| Crystal | Space group | Functional | Result |
|---|---|---|---|
| Ru3Pt | Pm-3m | HSEsol | wavenumber of the lowest-lying optical phonon at the Brillouin zone centre (negative if imaginary) 144.5 cm-1 |
| Hf1 Nb1 Sn1 | #107 | PBEsol | wavenumber of the lowest-lying optical phonon at the Brillouin zone centre (negative if imaginary) 148.0 cm-1; ab-plane electron-phonon resistivity at 300 K 59.01 uOhm cm; phonon contribution to the c-axis resistivity at 300 K 38.15 uOhm cm; EPC constant λ 0.472; average distance an electron travels between collisions at 300 K 3.286 nm |